{"compound": "stack of HfO2 (monoclinic, (010) orientation) between TiN(001) electrodes with its oxygen content raised by 3.7 atoms/nm²", "system": "Hf atom (bonded to 5 O at 1.94 to 2.27 Å and 1 F at 2.20 Å; bonded to the added F; 3.0 Å into the monoclinic HfO2(010) from the electrode's outer plane) at F on O's site (2.0 Å into the monoclinic HfO2(010) from the electrode's outer plane) in a stack", "method": "PBEsol ΔSCF on r2SCAN geometries", "remark": "atoms' shifts narrowly missed their lab check; one small model of the interface; a final state screened by an electron from the metal, up to 1 eV under the poorly screened one; the oxide's binding energies are probably too high", "difference of the Hf 4f binding energy from that of gaseous HfF4 (the solid's counted from the Fermi level, and the gas's from the vacuum level) [eV]": -8.42}